Calculated properties

Calculations on Ge₃Si₂C in P3m1 with HSE yield a Debye characteristic temperature from elastic data of 490.2 K.
With r²SCAN, we obtain for In2Ga2AlSb5 in I-4m2 a computed lowest direct bandgap of 0.425 eV.
With HSE, we obtain for GeN in Pnnm a computed band gap of 2.0 eV.
Calculations on RbPN₂ in Fd3̄m with HSE yield an atomic volume of 13 Å³/atom.
With GGA-PBEsol, we obtain for sodium silver chloride (NaAg₂Cl₃) in I4/mmm a single-crystal elastic constant C13 of 33.88 GPa, a single-crystal elastic constant C33 of 72.15 GPa, a single-crystal elastic constant C44 of 8.65 GPa, a ν_VRH of 0.383, a longitudinal sound velocity vl (polycrystalline) of 3.602 km/s and a vt (polycrystal) of 1.568 km/s.
Calculations on ScZnCoGa in F-43m with r²SCAN yield an electrical resistivity at 300 K of 53 μΩ cm.
With r²SCAN, we obtain for cesium lutetium cadmium bromide (CsLuCdBr₆) in P312 a computed band gap of 4.0 eV.
With HISS, we obtain for ScPtAg intermetallic in I4mm a computed band gap of 0.0 eV.